Computed values

Crystal	Space group	Case	Functional	Remark	Result	measured
rhombohedral Zr₂Ti₃Al	R3̄m	-	HSE06 hybrid DFT	doubtful: it includes the strain energy of another functional's geometry	formation energy -0.03 eV per atom	-
tetragonal AgLa₂Y	P4mm	on the lattice of MgLa2Y	TPSS	-	density of states within about 0.2 eV of the Fermi level 1.496 states/eV per atom; mean Fermi velocity 2.608 10⁵ m/s	-
YNbSe4	I41/a	-	AM05	doubtful: it includes the strain energy of another functional's geometry	formation energy -0.95 eV per atom	-
tetragonal ordered HfZn₀.₅Cd₀.₅	P4/mmm	-	MGGAC	-	mean Fermi velocity 3.825 10⁵ m/s	-
tetragonal ScGe₂NbO₈	I4̄	-	HSE06 hybrid DFT	-	theoretical band gap 4.62 eV	-
orthorhombic YCuZn	Cmcm	-	r2SCAN meta-GGA	-	density 6.543 g/cm³; mean distance to the nearest neighbour 2.698 Å; lattice constant a 4.235 Å; lattice constant b 9.953 Å; lattice constant c 5.247 Å; mean distance from the Cu site to its 11 nearest neighbours 2.848 Å	-
trigonal Zr₃Hf₂AlC₂	P3m1	-	r2SCAN meta-GGA	-	formation energy -0.67 eV per atom	-
tetragonal ordered K₀.₅Na₀.₅CsSe	P4mm	-	r2SCAN+D3(BJ)	-	formation energy -1.08 eV per atom	-
trigonal CuAu₂PdIn	P3m1	-	DFT (PBEsol)	-	lowest optical phonon at the zone centre (negative if imaginary) 20.62 cm⁻¹	-
rhombohedral Mg₂RhAl₃	R3̄m	-	HSE06 hybrid DFT	-	density of states within about 0.2 eV of the Fermi level 0.271 states/eV per atom	-
orthorhombic Bi₄Se₃O₄	Amm2	-	optB86b-vdW	-	theoretical band gap 0.52 eV	-
monoclinic Rb₂Cd₂OSe₂	C2/m	-	DFT (PBEsol)	-	bulk modulus 26 GPa	-
hexagonal SnWS₄	P6̄m2	-	HSE06+D3(BJ)	-	theoretical smallest direct gap 1.542 eV	-
tetragonal Au₃Zn	P4/mmm	-	HSE06 hybrid DFT	without LO-TO splitting	highest zone-center phonon 169 cm⁻¹	-
cubic Ba₂HfTaO₆	Fm3̄m	-	HSE06 hybrid DFT	without LO-TO splitting	highest zone-center phonon 779 cm⁻¹	-
Cd2Sc3InO8	R-3m	-	DFT (PBEsol)	-	transverse speed of sound in a polycrystal 3.080 km/s; elastic Debye temperature 437.0 K	-
orthorhombic Cd₃Hg₃SeTe₅	Pmm2	-	Stillinger-Weber (force field)	-	volume 32.8 Å³ per atom	-
TiCuAg	I4mm	-	PET-OMat-S (machine-learned potential)	-	bulk modulus 121 GPa	-
face-centered tetragonal In	-	-	DFT (PBEsol)	-	density 7.466 g/cm³; mean distance to the nearest neighbour 3.188 Å; shortest distance from In to another atom 3.188 Å	density 7.31 g/cm³ (distorted ccp)
triclinic BaCl₄	P1̄	-	HSE06+BSE	-	binding energy of the lowest direct exciton 2.065 eV; energy of the lowest bright exciton 3.205 eV	-
orthorhombic TiNb₅	Cmmm	at 10 GPa	SevenNet-l3i5 (machine-learned potential)	-	lowest optical phonon at the zone centre (negative if imaginary) 91.29 cm⁻¹	-
monoclinic ordered PdTeSe₀.₅S₀.₅	Pm	-	r2SCAN+SOC	-	density of states within about 0.2 eV of the Fermi level 0.413 states/eV per atom	-
RuCuBi2O6	R3	at 2 GPa	DFT (PBEsol)	not the ground state	volume 12.1 Å³ per atom	-
rutile VO₂	-	-	r2SCAN meta-GGA	-	density of states within about 0.2 eV of the Fermi level 0.457 states/eV per atom; spin polarisation near the Fermi level 100 %; largest spin moment on one atom 0.960 μB	-
cubic Rb₂HfBr₆	Fm3̄m	-	mBEEF	-	formation energy -1.92 eV per atom	-
trigonal SbSCl	P3m1	-	PET-MAD-S 1.6+D3(BJ) (machine-learned potential)	-	volume 26.1 Å³ per atom	-
hexagonal ordered Ba₁.₅Sr₁.₅BPO₃	P6̄m2	-	r2SCAN meta-GGA	-	density 4.263 g/cm³; mean distance to the nearest neighbour 2.097 Å; lattice constant a 5.397 Å; lattice constant c 13.19 Å; mean distance from Sr to its 3 nearest neighbours 2.615 Å; mean distance from Ba to its 3 nearest neighbours 2.693 Å	-
LiIBr2	P63/mmc	-1% uniaxial strain along [1-100]	TASK	-	theoretical band gap 1.42 eV	-
monoclinic PbCdSn₂Te₄	P2/m	-	r2SCAN meta-GGA	-	lattice constant a 7.732 Å; lattice constant b 4.496 Å; lattice constant c 7.788 Å; density 6.948 g/cm³; mean distance to the nearest neighbour 3.142 Å; β of the conventional cell 109.5 °	-
rhombohedral Bi₂PS	R3̄m	on the lattice of Bi2AsS	WC	-	density of states within about 0.2 eV of the Fermi level 0.469 states/eV per atom; mean Fermi velocity 8.412 10⁵ m/s	-
2H-WSe₂	-	+5.4% shear strain between [11-20] and [0001]	r2SCAN+D3(BJ)	-	mean distance to the nearest neighbour 2.527 Å; shortest distance from W to its first shell of neighbours 2.527 Å; longest distance from W to its first shell of neighbours 2.532 Å	-
tetragonal YRu₂GeSi	I4mm	-	HSE06 hybrid DFT	-	volume 16.9 Å³ per atom	-